DFT results

Task: estimate the r2SCAN+rVV10//rev-vdW-DF2 result for the step *Ir(acac)3 + *O → *Ir(CH3C(O)CHC(CH2)O)(acac)2 + *OH on the (100) facet of iridium (acac: acetylacetonate) (remark: the same calculation in rev-vdW-DF2 missed its lab check; the barrier may be too low, as DFT didn't follow the whole path).
Answer: barrier height from the separately adsorbed reactants 0.79 eV

Q: What does LAK ΔSCF on r2SCAN geometries give for a Zn atom (with a share of the trapped electrons; neighbours O at 1.99, 1.99 and 2.10 Å; nearest metal In at 2.63 Å; 2.35 Å from the defect) at interstitial H (charge -1; as a hydroxyl; nearest metals Zn at 2.3 Å, Zn at 2.7 Å, Zn at 2.7 Å, Ga at 2.8 Å and In at 2.8 Å) in amorphous In-Ga-Zn oxide (In:Ga:Zn = 1:1:4) (remark: not checked against measurements; a learned potential made the glass; metals trap two of the electrons, and in HSE06 such forms are almost never as stable as charge +1; includes a lasting rearrangement of the glass; without the cell's charged background, about 0.2 eV higher per unit of positive charge)?
A: The Zn 2p core-level shift (CLS) from the mean Zn binding energy in the pristine film is 0.30 eV.

Task: estimate the RPBE//rev-vdW-DF2 result for the reaction Hf(N(CH3)2)3(Cp)* → Hf(N(CH3)2)3* + (Cp)* on Si-terminated HfSi(210) (axes b < c < a) (remark: DFT didn't follow the whole path).
Answer: TS energy vs. gas-phase reactant 1.16 eV

Q: What does HSE06+D3(BJ) give for an S vacancy with added 2 H near the interface of amorphous HfO2 on monolayer WS2 (1.5 Å into the monolayer WS2 from interface 1) (remark: one site in one model; the passivant doesn't stay bonded at the defect; its depth differs with its charge; not checked against measurements)?
A: The binding energy (positive if bound) relative to 2 free H atoms (Fermi level at the VBM of monolayer WS2) is 8.56 eV and the binding energy (positive if bound) relative to 2 free H atoms (Fermi level at mid-gap of monolayer WS2) is 6.49 eV.

Task: estimate the ωB97M-V//ωB97X-D3(BJ) result for the gas-phase dissociative ionization e⁻ + Fe(dmbd)(CO)3 → Fe(dmbd)(CO)2 + CO⁺ + 2 e⁻ (dmbd: 2,3-dimethylbutadiene) (remark: not checked against measurements; the double hybrid and the other functionals disagree; a ground state's spin is unsure).
Answer: Eth (thermochemical, 0 K) 15.81 eV

Q: What does RPBE give for the Σ5 (210)[001] symmetric tilt grain boundary in CsCl-type NiAl (pulled along its normal at 0 K with the lateral lattice held, 88-site bicrystal 5.7 Å across at its narrowest with boundaries 14 Å apart, 450 eV cutoff, strain counted from the clean bicrystal's length, tension positive) (remark: not fully relaxed)?
A: The normal stress at 14.25% strain is 10.6 GPa, the normal stress at 15% strain is 10.6 GPa, the normal stress at 18% strain is 10.5 GPa and the normal stress at 21% strain is 10.8 GPa.

Task: estimate the rev-vdW-DF2//r2SCAN+rVV10 result for a neutral In atom on Ga's site in adsorbate-free GaSb(110) (1.58 nm² simulation cell) (remark: r2SCAN+rVV10 missed its lab check).
Answer: surface segregation energy referenced to layer 6, negative if favored -0.19 eV, ΔE_seg from layer 6 to layer 2, negative when the atom prefers layer 2 -0.12 eV, E_seg(6→3), negative = favourable 0.00 eV and E(layer 4) − E(layer 6) -0.01 eV

Task: estimate the B2GP-PLYP-D3(BJ)//ωB97X-D3(BJ) result for loss of neutral La(OAc)2 on electron ionization of gaseous La(OAc)3 to leave a rearranged OAc⁺ cation and 2 free electrons (remark: not checked against measurements).
Answer: Eth (thermochemical, 0 K) 13.65 eV